{"compound": "Fe2SbSe", "space_group": "No. 187", "method": "DFT-PBEsol", "mass per unit volume [g/cc]": 8.316, "mean nearest-neighbour distance [angstrom]": 2.435, "lattice constant a [angstrom]": 3.826, "lattice parameter c [angstrom]": 4.920, "mean separation ⟨d⟩ between selenium and its 6 closest neighbors [angstrom]": 2.500}
{"compound": "scandium niobate", "space_group": "No. 65", "method": "DFT-PBE", "mass per unit volume [g/cc]": 4.605, "mean nearest-neighbour distance [angstrom]": 2.008, "lattice constant a [angstrom]": 6.708, "cell length b [angstrom]": 6.921, "lattice parameter c [angstrom]": 3.136, "mean separation ⟨d⟩ between niobium and its 6 closest neighbors [angstrom]": 2.008}
{"compound": "ordered PbSnSeTe0.5S0.5", "space_group": "No. 123", "system": "3/3 superlattice", "method": "DFT-PBEsol", "mass per unit volume [g/cc]": 7.159, "mean nearest-neighbour distance [angstrom]": 2.975, "lattice constant a [angstrom]": 4.307, "lattice parameter c [angstrom]": 36.36, "mean separation ⟨d⟩ between tellurium and its 6 closest neighbors [angstrom]": 3.081, "mean separation ⟨d⟩ between sulfur and its 6 closest neighbors [angstrom]": 3.002}
{"compound": "AsMg3P", "space_group": "No. 111", "system": "2/2 superlattice", "method": "DFT-PBEsol", "mass per unit volume [g/cc]": 2.653, "mean nearest-neighbour distance [angstrom]": 2.611, "lattice constant a [angstrom]": 6.070, "lattice parameter c [angstrom]": 12.15, "mean separation ⟨d⟩ between arsenic and its 6 closest neighbors [angstrom]": 2.656, "mean separation ⟨d⟩ between phosphorus and its 6 closest neighbors [angstrom]": 2.604}
{"compound": "ordered ZrSnS2Se0.5Te1.5", "space_group": "No. 8", "system": "1/1 superlattice", "method": "DFT-PBEsol", "mass per unit volume [g/cc]": 5.103, "mean nearest-neighbour distance [angstrom]": 2.669, "lattice constant a [angstrom]": 13.04, "cell length b [angstrom]": 8.326, "lattice parameter c [angstrom]": 7.220, "lattice angle β of the conventional cell [deg]": 123.0}
{"compound": "FeNiSn2Ti2", "space_group": "No. 115", "system": "2/2 superlattice", "method": "DFT-PBE", "mass per unit volume [g/cc]": 6.917, "mean nearest-neighbour distance [angstrom]": 2.588, "lattice constant a [angstrom]": 4.233, "lattice parameter c [angstrom]": 12.00, "mean separation ⟨d⟩ between iron and its 8 closest neighbors [angstrom]": 2.599, "mean separation ⟨d⟩ between nickel and its 8 closest neighbors [angstrom]": 2.589}
{"compound": "ordered Cd0.5Hg0.5S0.5Te0.5", "space_group": "No. 160", "method": "DFT-PBE", "mass per unit volume [g/cc]": 6.266, "mean nearest-neighbour distance [angstrom]": 2.664, "lattice constant a [angstrom]": 4.451, "lattice parameter c [angstrom]": 21.90, "mean separation ⟨d⟩ between tellurium and its 4 closest neighbors [angstrom]": 2.829}
{"compound": "In2PSb", "space_group": "P-4m2", "method": "DFT-PBEsol", "mass per unit volume [g/cc]": 5.327, "mean nearest-neighbour distance [angstrom]": 2.643, "lattice constant a [angstrom]": 4.381, "lattice parameter c [angstrom]": 6.210, "mean separation ⟨d⟩ between phosphorus and its 4 closest neighbors [angstrom]": 2.597}
{"compound": "ZrSnSe2S2", "space_group": "P2/m", "system": "2 + 2 superlattice", "method": "PBE+D3(BJ)", "mass per unit volume [g/cc]": 4.991, "mean nearest-neighbour distance [angstrom]": 2.585, "lattice constant a [angstrom]": 6.580, "cell length b [angstrom]": 3.695, "lattice parameter c [angstrom]": 11.83, "lattice angle β of the conventional cell [deg]": 91.36}
{"compound": "ordered Cd0.5Hg0.5O", "space_group": "No. 123", "system": "3/3 superlattice", "method": "DFT-PBEsol", "mass per unit volume [g/cc]": 10.58, "mean nearest-neighbour distance [angstrom]": 2.346, "lattice constant a [angstrom]": 3.340, "lattice parameter c [angstrom]": 14.56, "mean separation ⟨d⟩ between cadmium and its 6 closest neighbors [angstrom]": 2.358, "mean separation ⟨d⟩ between mercury and its 6 closest neighbors [angstrom]": 2.410}
{"compound": "Al2Co4TaTi", "space_group": "No. 123", "system": "1/1 superlattice", "method": "DFT-PBE", "mass per unit volume [g/cc]": 8.520, "mean nearest-neighbour distance [angstrom]": 2.505, "lattice constant a [angstrom]": 2.874, "lattice parameter c [angstrom]": 12.24, "mean separation ⟨d⟩ between titanium and its 8 closest neighbors [angstrom]": 2.489, "mean separation ⟨d⟩ between tantalum and its 8 closest neighbors [angstrom]": 2.687}
{"compound": "rhombohedral tin telluride", "experimental value": "SnTe (Fm-3m): density = 6.15 g/cm³ (solid at the melting point)", "method": "DFT-PBEsol", "mass per unit volume [g/cc]": 6.581, "mean nearest-neighbour distance [angstrom]": 3.132, "lattice constant a [angstrom]": 4.446, "lattice parameter c [angstrom]": 10.89, "mean separation ⟨d⟩ between tin and its 6 closest neighbors [angstrom]": 3.144}
{"compound": "In3GaAl2As6", "space_group": "P-4m2", "method": "DFT-PBEsol", "mass per unit volume [g/cc]": 5.003, "mean nearest-neighbour distance [angstrom]": 2.512, "lattice constant a [angstrom]": 4.157, "lattice parameter c [angstrom]": 17.63, "mean separation ⟨d⟩ between arsenic and its 4 closest neighbors [angstrom]": 2.547}
{"compound": "ordered HgTe0.5Se0.5", "space_group": "No. 156", "system": "3/3 superlattice", "method": "DFT (r2SCAN)", "mass per unit volume [g/cc]": 7.735, "mean nearest-neighbour distance [angstrom]": 2.746, "lattice constant a [angstrom]": 4.514, "lattice parameter c [angstrom]": 22.18, "mean separation ⟨d⟩ between selenium and its 4 closest neighbors [angstrom]": 2.717, "mean separation ⟨d⟩ between tellurium and its 4 closest neighbors [angstrom]": 2.821}
{"compound": "SiGe", "space_group": "Pmma", "system": "1 + 1 superlattice", "method": "DFT-PBEsol", "mass per unit volume [g/cc]": 3.903, "mean nearest-neighbour distance [angstrom]": 2.375, "lattice constant a [angstrom]": 6.459, "cell length b [angstrom]": 3.919, "lattice parameter c [angstrom]": 6.771, "mean separation ⟨d⟩ between germanium and its 4 closest neighbors [angstrom]": 2.431}
{"compound": "ordered Li2InSb0.5As0.5", "space_group": "No. 123", "system": "1/1 superlattice", "method": "DFT-PBEsol", "mass per unit volume [g/cc]": 5.075, "mean nearest-neighbour distance [angstrom]": 2.859, "lattice constant a [angstrom]": 4.597, "lattice parameter c [angstrom]": 7.032, "mean separation ⟨d⟩ between antimony and its 8 closest neighbors [angstrom]": 2.823, "mean separation ⟨d⟩ between arsenic and its 8 closest neighbors [angstrom]": 2.823}